| Compound | Space group | Case | Functional | Remark | ¹⁷O CQ [MHz] | Integrated spin magnetization in the atom's Voronoi volume [electrons] |
|---|---|---|---|---|---|---|
| HfO2 | Pca21 | Ti on Hf's site next to interstitial O, charge +1, spin 1/2, about C1 symmetry, nucleus: O with 1 Ti at 1.99 Å and 2 Hf at 2.09 to 2.12 Å, 3.34 Å from the atom with the most spin | r2SCAN on HSE06 geometries | this charge is never the stable one; the electron may be partly the host's own | -2.31 | 0.027 |